DFT results

DFT-PBE run on W3Ge2Si4 [C2/m] finished: DOS within ~0.2 eV of E_F = 0.113 states/eV per atom
BLYP run on Cu3Sn [P6_3/mmc], (0001)-oriented surface, film 6.3 angstroms in thickness (remark: doubtful: the k-mesh, or the interpolation on it, may be too coarse) finished: DOS within ~0.2 eV of E_F = 0.392 states/eV per atom